Computed values

crystal  symmetry  system  method  remark  result
Sc4TiAl3  P4/mmm  -  MS-B86bl  -  density of states within about 0.4 eV of the Fermi level 0.564 states/eV per atom; spin polarisation near the Fermi level 4.42 %; largest spin moment on one atom 1.612 μB
Sr2AgGa  P4/mmm  (110) surface, 13.5 Å film  AM05  doubtful  density of states within about 0.2 eV of the Fermi level 0.779 states/eV per atom
Cs2SnBr4I2  I4/mmm  -  GAM  doubtful: it includes the strain energy of another functional's geometry  formation energy -1.2 eV/atom
Mo2Si  I4/mcm  Nb-for-Mo substitution, 1-in-16 replacement  DFT (PBEsol)  -  substitution energy -0.4 eV